Calculated properties

With PBEsol on r²SCAN geometries, we obtain for vacancy-mediated migration of Co in ZrB2 (space group P6/mmm, no. 191) (on Zr's site, paired with a vacancy of Zr) (remark: the same calculation in r2SCAN missed its lab check; may not be converged with the cell's size; an upper bound; a lower path may be missing) an activation energy of diffusion at a fixed vacancy concentration of 4.37 eV.

Calculations on the Ir_Al defect in α-Al2O3 (net spin 1 μB at charge -3 and 0 μB at charge -4) with hybrid DFT (HSE06) (remark: one charge is never the lowest (negative U); an unsure charge correction) yield a (−3/−4) defect level above the top of the valence band of 6.42 eV and a (−3/−4) defect level below the bottom of the conduction band of 1.69 eV.

With a collision-limit estimate on ωB97M(2)//PBE0-D3(BJ), we obtain for the gas-phase reaction V(O)Me3 → V(O)Me2 + Me (remark: not checked against measurements) a common logarithm of an upper bound on the high-pressure-limit rate constant in s⁻¹ at 200 °C of -10.2, a common logarithm of an upper bound on the high-pressure-limit rate constant in s⁻¹ at 300 °C of -5.2 and a common logarithm of an upper bound on the high-pressure-limit rate constant in s⁻¹ at 400 °C of -1.7.

Calculations on the gas-phase reaction NH3 + SiH(NH2)3 → H2 + Si(NH2)4 (second reactant: a molecular model of a hydride on nitride; surface modeled: silicon nitride) with ωB97X-D3(BJ) yield a reacting H-N bond length in reactant 1 of 1.01 Å, a Mayer bond order in reactant 1 of the H–N bond involved in the reaction of 1.00, a bond distance d(Si–H) (reactant 2, reacting bond) of 1.49 Å, a second-reactant Mayer bond order for the Si–H bond that undergoes reaction of 0.95 and a silicon partial charge in reactant 2 (Hirshfeld scheme) of 0.42 e.

With ωB97M-V//ωB97X-D3(BJ), we obtain for the CCl3 + H⁺ dissociation channel of isolated CHCl3⁺ (remark: not checked against measurements; may be wrong, to judge by measurements) a ΔE of dissociation at 0 K of 6.33 eV.

Calculations on the reaction ZrCp(NMe2)3 → C11H22N3Zr* + H* (by C-H scission; ZrCp(NMe2)3 = (cyclopentadienyl)tris(dimethylamido)zirconium) at a full inhibitor layer of aniline (bound by aniline → C6H6N* + ½ H2; 2.0 per nm²), less one molecule per cell, on pristine W(110) (1.48 nm² cell, gas at 10 Pa) with transition-state theory on optB88-vdW//r²SCAN+rVV10 (remark: not checked against measurements; assumes that the H is carried off; with estimated vibrations) yield a log10 of net reaction events per site per second at 150 °C, disregarding competing reactions of 4.2, a log10 of net reaction events per site per second at 250 °C, disregarding competing reactions of 3.5 and a log10 of net reaction events per site per second at 350 °C, disregarding competing reactions of 2.0.

Calculations on the etch step *NbCl2 + *Cl → NbCl3(g) (the Nb is an adatom, and takes Cl from the terrace) on Nb(110) with 3.3 Cl per nm² on its terrace (1.23 nm² cell) with rev-vdW-DF2//r²SCAN+rVV10 (remark: not checked against measurements) yield an activation energy barrier of 0.53 eV and a reverse activation energy from the adsorbed products of 0.07 eV.

With DFT (r2SCAN), we obtain for the N_Si defect in diamond cubic Si (charge +1) (remark: such values missed their lab check; one k-point can split like atoms by about 0.3 eV; the frozen core may make Si's shifts 10 to 20% too large) an initial-state Si 2p core-level binding-energy shift relative to the perfect crystal, averaged over 4 atoms 2.0 Å from the defect center of 1.47 eV and an initial-state Si 2p core-level binding-energy shift relative to the perfect crystal, averaged over 11 atoms 3.7 Å from the defect center of 0.38 eV.

With binary-encounter-Bethe (BEB) theory on Hartree-Fock orbitals with an ωB97M-V threshold, we obtain for gaseous Rh(EtCp)2 (name: bis(ethylcyclopentadienyl)rhodium) (remark: not checked against measurements; Hartree-Fock's electronic state may differ from DFT's) a peak total electron-impact ionisation cross-section of 37.7 Å² and an electron ionization (EI) cross-section peak energy of 74 eV.

Calculations on a single molybdenum adatom on a pseudomorphic niobium monolayer on molybdenum (110) with transition-state theory on RPBE with r²SCAN+rVV10's prefactor (remark: not checked against measurements; the added element's arrangement is assumed) yield a surface-diffusion hop rate per path, lowest-barrier direction, 25 °C of 8e+06 s⁻¹, a surface-diffusion hop rate per path, lowest-barrier direction, 100 °C of 9.7e+07 s⁻¹, a surface-diffusion hop rate per path, lowest-barrier direction, 250 °C of 1.7e+09 s⁻¹ and a surface-diffusion hop rate per path, lowest-barrier direction, 400 °C of 8e+09 s⁻¹.

With HSE06 + transition-state theory with a kT/h prefactor, we obtain for a Si dangling bond (backed by one Ge, one O and one Si) near the interface of HfO2/SiO2 on Si0.75Ge0.25(001) strained to Si (0.6 Å into the Si0.75Ge0.25 from interface 1, the upper (001) face of Si0.75Ge0.25 against SiO2, total charge 0, reaction: Si-H + HCl → Si-Cl + H2) (remark: one path at one site in one model; not checked against measurements) a log10 of the zero-point-energy-corrected forward reaction frequency in Hz (s⁻¹) at 125 °C of -20.1, a log10 of the zero-point-energy-corrected forward reaction frequency in Hz (s⁻¹) at 400 °C of -6.4, a log10(k_rev/s⁻¹) with zero-point energy correction at 125 °C of -13.9 and a log10(k_rev/s⁻¹) with zero-point energy correction at 400 °C of -2.7.

With DFT (r2SCAN), we obtain for ZrO2 (polar orthorhombic Pca2₁) doped with La on 12.5% of the cation sublattice and charge-balanced by vacancies on 3.12% of O sites ((111) film at 0% biaxial strain, one quasi-random Zr28La4O62 cell, single domain, axis 1 the long one and 3 along the polarization as counted from fluorite) (remark: not checked against measurements; the polar phase is strongly distorted) an elastic tensor component C11 of 277 GPa, an elastic tensor component C22 of 364 GPa, an elastic tensor component C33 of 352 GPa, an elastic tensor component C23 of 128 GPa, an elastic tensor component C13 of 88 GPa and an elastic tensor component C12 of 111 GPa.

Calculations on La-doped layered hexagonal GaN (33.3% of cation sites, layers held flat) (stress-free, one quasi-random Ga32La16N48 cell) with r²SCAN+rVV10 (remark: not checked against measurements) yield a ΔE relative to wurtzite of 295.5 meV per formula unit.

With DFT (r2SCAN), we obtain for the Mg_Ti defect in TiC (space group Fm-3m, no. 225) (rich limits set by the pure elements or spontaneous vacancies, ignoring other compounds) (remark: not checked against measurements) a defect formation energy of dissolved Mg, Ti-rich chemical potentials, bulk Mg reference of 3.39 eV and a defect formation energy of dissolved Mg, C-rich chemical potentials, bulk Mg reference of 2.58 eV.

Calculations on the aqueous-phase ligand exchange equilibrium [Fe(H2O)6]³⁺ + CH5N ⇄ [Fe(CH5N)(H2O)5]³⁺ + H2O (ligand, in any protonation state: methylamine) with r²SCAN-D4/SMD//B3LYP-D4 with 12 explicit outer waters (remark: the same calculation in ωB97M-V/SMD missed its lab check; the method's mean absolute error on like measurements is 1.9 log units) yield a log10 K_assoc at T = 25 °C of 1.9.

Calculations on the reaction Al(CH3)3Cl* + Ir(CO)3* → Ir(CH3)(CO)3* + Al(CH3)2Cl* on Al/Ir-terminated IrAl(110) with rev-vdW-DF2 (remark: this method puts whole depositions too far uphill) yield a reaction energy with each species adsorbed separately of -0.86 eV.

Calculations on an O atom (neighbours Ga at 1.83 Å (which has 4 O), Ga at 1.88 Å (4 O), Zn at 2.02 Å (4 O)) in amorphous oxide with a metal composition of In:Ga:Zn = 1:3:2 (defect-free, quenched sample 5) with HSE06 ΔSCF on r²SCAN geometries (remark: not checked against measurements; a learned potential made the glass) yield an O 1s XPS binding energy shift vs. the mean over O atoms in the defect-free film of -0.13 eV.

With DFT (r2SCAN), we obtain for P on the Ni site at the (110) twin boundary in MnP-type NiSi (1.47 solute atoms per nm²) (remark: not checked against measurements) a segregation energy from the same sort of site in bulk NiSi (negative if bound) at the most stable site of -0.61 eV.

Calculations on Mn on Zr's site in free-standing monolayer 1T-ZrSe2 with rev-vdW-DF2 (remark: a lower bound, as the guest's own compounds aren't counted; not checked against measurements) yield a neutral-state formation energy at Zr-rich chemical potentials, with alpha-phase manganese as the Mn source of 3.30 eV and a neutral-state formation energy at Se-rich chemical potentials, with alpha-phase manganese as the Mn source of -0.60 eV.

With harmonic transition-state theory on RPBE//rev-vdW-DF2, we obtain for surface decomposition of CH3CCH2* to CH2CCH2* + H* on the Si termination of NiSi2(111) a log₁₀ of the forward rate constant kf (s⁻¹) at 200 °C of 0.7, a log₁₀ of the forward rate constant kf (s⁻¹) at 300 °C of 2.6, a log₁₀ of the forward rate constant kf (s⁻¹) at 400 °C of 4.0 and a log10(k_rev/s⁻¹) at 300 °C, per site at unit coverages of 5.5.

With HSE06 on r²SCAN geometries, we obtain for an In atom (with a share of the trapped electrons; neighbours O at 2.13, 2.14, 2.14 and 2.32 Å; nearest metal Ga at 2.61 Å; 4.18 Å from the defect) at interstitial H (charge -1; as a hydroxyl; nearest metals Zn at 2.3 Å, Ga at 2.3 Å, Zn at 2.6 Å, Zn at 2.7 Å and In at 2.7 Å) in amorphous oxide with a metal composition of In:Ga:Zn = 4:2:3 (remark: such values missed their lab check, which had only other elements; a learned potential made the glass; metals trap two of the electrons, and in HSE06 such forms are almost never as stable as charge +1) a C_Q (e²qQ/h) of ¹¹⁵In of -278 MHz and an asymmetry parameter of the nuclear quadrupole interaction of 0.25.

Calculations on gaseous Ge(vinyl)2 (name: divinylgermanium) with ωB97X-D3(BJ) yield an E_ZPE of 2.289 eV.

With DD-PBE0, we obtain for interstitial O in amorphous In-Zn oxide (In:Zn = 1:1) (at a site where it rests at charge 0 as a peroxide ion, with O bonded to Zn at 1.97 Å, In at 2.33 Å, In at 2.40 Å, and O bonded to In at 2.17 Å, Zn at 2.35 Å, In at 2.38 Å) (remark: a learned potential made the glass; not checked against measurements, and a related check on crystals missed; a single hole may be bound too weakly; one site in one model) a correlation energy U including structural relaxation of -0.73 eV.

With transition-state theory on ωB97M-V//r²SCAN+rVV10, we obtain for the reaction Mo(CO)6 → MoC6O6(NH2)* (in which the surface's Si-N bond parts, with what it took from the surface in brackets) at a full inhibitor layer of acetic acid (bound by AcOH + NH2* → C2H3O2* + NH3; 4.3 per nm²) on non-crystalline Si3N4 with 4.3 surface NH2 and 4.3 surface NH per square nanometer (1.16 nm² cell, gas at 10 Pa) (remark: not checked against measurements; its edge-sharing tetrahedra may be unusually reactive; one patch of a glass that a learned potential made; the slab has a lower form; with estimated vibrations) a log10 of net reaction events per site per second at 150 °C, disregarding competing reactions of -14.9, a log10 of net reaction events per site per second at 250 °C, disregarding competing reactions of -12.1 and a log10 of net reaction events per site per second at 350 °C, disregarding competing reactions of -10.3.